Simulation summary

low-density non-crystalline InGaZnO4 (mass density 5.24 g/cm³), O atom (bonded to 2 Ga; 2.90 Å from the defect) at an O vacancy (charge 0; the missing O was bonded to 1 In, 1 Ga and 1 Zn; nearest metals Ga at 1.5 Å, Zn at 1.7 Å, In at 2.3 Å, Zn at 3.0 Å and Zn at 3.2 Å) / r2SCAN (remark: not checked against measurements; a learned potential made the glass; the structure isn't a minimum in HSE06; with the core hole its sign may differ) / ΔEB(O 1s, initial state) with respect to the pristine-film O average -0.56 eV / O 1s BE shift (initial state only, same atom, defective minus pristine) 0.17 eV